DFT results

LDA gives the (0001) surface of Mn3Sn (space group P63/mmc) (8.5 Å film) a workfunction of 4.58 eV.
PBEsol predicts that the (110) Sr3Cu2In4 surface (space group C2/m) (4.3-Å-thick slab) has a surface energy σ of 0.74 J/m^2.
HSEsol gives neutral Zr on the Nb site in ZrNb2P (space group Cmcm) (24-site supercell) a N(E) within ~0.4 eV of EF of 0.395 states/eV per atom.
r2SCAN gives a Si atom occupying an As lattice site in uranium monoarsenide (UAs) (space group Pm-3m) (on 1 of 16 sublattice sites) (remark: doubtful: it includes the strain energy of another functional's geometry) a substitution energy E_sub of 1.79 eV.
TM predicts that the (010) surface of LuYO4 (space group Cm) (5.4 Å film) (remark: doubtful: it includes the strain energy of another functional's geometry) has a surface energy σ of 1.66 J/m^2.
r²SCAN+D3(BJ) gives a neutral Hf-on-Mg antisite in MgHfO3 (space group R-3) (40-atom cell, from the pure elements) a formation enthalpy of 2.53 eV.
PBEsol predicts that the (100) KHSe3 surface (space group P-1) (18.9-Å-thick slab) has a surface energy σ of 0.19 J/m^2.
r2SCAN predicts that In substituting for Ir in Y2Ir2O7 (space group Fd-3m) (1 in 8) has a cell length a of 10.20 Å, an average nearest-neighbor distance at the 6-coordinate dopant site of 2.137 Å and a per-atom volume change ΔV/V0 of 1.387 %.
HSE06 gives the (001) Ca2Ni surface (space group Cmcm) (7.9-Å-thick slab) (remark: doubtful: it includes the strain energy of another functional's geometry) a surface energy σ of 0.64 J/m^2.
r²SCAN+D4 gives the (010) AgCd2GaSe4 surface (space group Cm) (8.4-Å-thick slab) a CBM depth below vacuum of 4.22 eV.
PET-OMat-S (machine-learned potential) predicts that the (100) Pt2ZnGa2 surface (space group P4/mbm) (6.9-Å-thick slab) has a surface energy σ of 1.24 J/m^2.
r²SCAN+D3(BJ) gives a Se atom occupying a S lattice site (site 2 of 8) in ordered Hf0.8Zr0.2S1.6Te0.4 (space group P3m1) (on 1 of 24 sublattice sites) a substitution energy E_sub of 0.48 eV.
rVV10 gives HfSeTe (space group Cm) a cell length a of 14.67 Å, a unit-cell edge length b of 3.892 Å and a c-axis lattice parameter of 9.577 Å.
rMGGAC predicts that K2MoOF5 (space group I4mm) has a net spin moment of 0.11 Bohr magnetons per atom.
MS0 predicts that a Pd atom occupying a Si lattice site in orthorhombic platinum monosilicide (on 1 of 16 sublattice sites) has a N(E) within ~0.4 eV of EF of 0.217 states/eV per atom.
r2SCAN predicts that N substituting for O (3-fold site) in NaLa2C3O9F (space group P-6m2) (1 in 27) (remark: doubtful) has a computed largest energy gap near the Fermi level of 2.166 eV.
r2SCAN gives Hg substituting for Zn in Mg5ZnO6 (space group P-3m1) (1 in 4) (remark: doubtful) a substitution energy E_sub of 4.01 eV.
r²SCAN+rVV10 gives the (11-20) Fe2CoNi surface (space group R3m) (6.2-Å-thick slab) (remark: doubtful: it includes the strain energy of another functional's geometry) a surface energy σ of 2.62 J/m^2.
LDA gives a Cd atom occupying an In lattice site in NaAg2InCl6 (space group R3) (on 1 of 4 sublattice sites) (remark: doubtful) a M_tot per cell of 0.000 Bohr magnetons and a maximum local spin moment of 0.000 Bohr magnetons.
r2SCAN gives a neutral Nb vacancy defect (3-fold site) in Nb5B2As (space group Fmmm) (32-site supercell, all Δμ = 0 relative to the elemental phases) a formation enthalpy of 3.99 eV.
SOGGA predicts that a Ga atom occupying a Mn lattice site (6-fold site) in Mn2HfSnO6 (space group R3) (on 1 of 8 sublattice sites) (remark: doubtful: the moment doesn't fit the electron count, so bands are partly filled on this k-mesh) has a M_tot per cell of 4.761 Bohr magnetons and a maximum local spin moment of 4.358 Bohr magnetons.
vdW-DF3-opt1 gives a Mg atom occupying an Ag lattice site in Y5Rh2Ag (space group Fmmm) (on 1 of 4 sublattice sites) (remark: doubtful: it includes the strain energy of another functional's geometry) a substitution energy E_sub of 0.87 eV.
HSE06 predicts that a neutral Au vacancy defect in AuCu3 (space group Pmmm) (in the gold-rich limit, using a cell of 32 atoms) (remark: doubtful: it includes the strain energy of another functional's geometry) has a formation enthalpy of 1.09 eV.
PBEsol predicts that a (100) film of ordered Cs0.6Rb0.4I (thickness ≈ 8 Å, indexed as {211} in the underlying cubic cell) has a CBM depth below vacuum of 1.94 eV.
HSE06 gives a neutral Y vacancy defect (site 1 of 2) in Y6As5S (space group C2/m) (36-site supercell, all Δμ = 0 relative to the elemental phases) (remark: doubtful: it includes the strain energy of another functional's geometry) a formation enthalpy of 4.98 eV.
MACE-MPA-0 (machine-learned potential) predicts that gadolinium scandium oxide (GdScO3) (space group P2_1/m) has a lowest q = 0 optical phonon frequency ν_opt (minus sign if imaginary) of 93.04 cm^-1.
BEEF-vdW predicts that the (11-20) surface of Ge3SeTe2 (space group P3m1) (10.2 Å film) has an ionization energy of 5.07 eV.
SevenNet-l3i5 (machine-learned potential) predicts that MgSnSi2O6 (space group C2/c) has a V/N of 13.8 Å^3/atom.
r²SCAN+rVV10 gives a neutral Se vacancy defect in a sheet of Ni5SiSe2 (32-site supercell) (remark: doubtful) a workfunction of 5.00 eV.
HSE06 predicts that an In atom occupying a Ge lattice site (site 10 of 12) in ordered Sn0.25Ge0.75 (space group Cm) (on 1 of 36 sublattice sites) (remark: doubtful: it includes the strain energy of another functional's geometry) has a substitution energy E_sub of 0.39 eV.
LDA predicts that a neutral He vacancy in CaHe2ZrF6 (space group Fm-3m) (40-atom cell, from the pure elements) (remark: doubtful: it includes the strain energy of another functional's geometry) has a formation enthalpy of 0.04 eV.
optPBE-vdW predicts that neutral Pd on the Au site (site 3 of 7) in PdAu14In (space group Amm2) (32-site supercell) has a N(E) within ~0.4 eV of EF of 0.295 states/eV per atom.